compound, space group, theory, result
Co6ScGe6, P-62m, r2SCAN, formation energy from the elements -0.21 eV atom⁻¹
FeZrP, P-62m, r2SCAN, Drude plasma energy ħΩ_p 1.94 eV; √⟨v_F²⟩ 2.54 ×10⁵ m/s; ρλ 36.2 ×10⁻¹⁶ Ω m²; minimum unscreened plasma frequency 1.29 eV; maximum Drude plasma frequency 2.83 eV; ρλ product along the best axis 18.6 ×10⁻¹⁶ Ω m²
Sn2Ag2ScLa, P3m1, r2SCAN, Drude plasma energy ħΩ_p 1.78 eV; √⟨v_F²⟩ 4.02 ×10⁵ m/s; ρλ 68.0 ×10⁻¹⁶ Ω m²; minimum unscreened plasma frequency 1.19 eV; maximum Drude plasma frequency 2.01 eV; ρλ product along the best axis 55.4 ×10⁻¹⁶ Ω m²
FeNiMg14O16, Pmmm, r²SCAN+U, effective hole mass parallel to b 32 m0